Computed values

Crystal; Case; Theory; Remark; Adsorption energy before reaction (negative if bound) [eV]; Reaction energy (from the separated reactants to the separated products, at the best site found) [eV]
Si(100)-(2×1) slab fully H-capped at the dimers, one H per dimer atom; "etch step (*Si)SiCl3 + Cl2(g) → *SiCl + SiCl4(g) (Cl2 breaking the last Si-Si back bond; once the site has reacted with 2 HCl), surface area of 1.18 nm² per cell"; r²SCAN+rVV10; not checked against measurements; -0.27; -3.40